Computed values

Formula & Theory & Remark & lg(k_rev/s⁻¹) at 300 °C, site-normalised, unit coverages \\
\hline
the reaction MoO2F2* + Si(CH3)3* → MoO2F* + SiF(CH3)3* on Mo(110) & harmonic transition-state theory on r²SCAN+rVV10//rev-vdW-DF2 & the same calculation in rev-vdW-DF2 missed its lab check on barriers; only an estimate, as no saddle converged; further bonds break past the saddle & 2.1 \\